Computed values

transition-state theory on HSE06-D3(BJ)//r²SCAN+rVV10 gives the reaction [C9H21NO3Si]H* + HfCl4 → [C9H21NO3Si]HfCl3* + HCl at a full inhibitor layer of (3-aminopropyl)triethoxysilane (bound by APTES → SiC9H22NO3* + H*; 1.7 per nm²), less one molecule per cell, on a-Si₃N₄ with 4.3 NH₂/nm² and 4.3 NH/nm² (1.16 nm² surface unit cell, gas-phase pressure of 10 Pa) (remark: not checked against measurements; its edge-sharing tetrahedra may be unusually reactive; no saddle was found; one patch of a glass that a learned potential made; the products lie above the transition state; the slab has a lower form; with estimated vibrations) a log₁₀ of the net reaction rate per surface site (s⁻¹) at 150 °C, side reactions ignored of -9.3, a log₁₀ of the net reaction rate per surface site (s⁻¹) at 250 °C, side reactions ignored of -4.4 and a log₁₀ of the net reaction rate per surface site (s⁻¹) at 350 °C, side reactions ignored of -1.0. rev-vdW-DF2//r²SCAN+rVV10 predicts that the reaction Ru(EtCp)* + H2 → RuH(EtCp)* + H* (with that H on an atom that held the fragment) on hydroxylated monoclinic ZrO2(-111), with 4.5 bridging OH per nm², carrying the product of O-H* + Ru(EtCp)(dmpd) → O-Ru(EtCp)* + Hdmpd (1.33 nm² cell) (remark: not checked against measurements; the reference surface relaxed to a lower form; the surface rearranged as it relaxed) has an E(adsorbed products) − E(separated reactants) of -0.58 eV.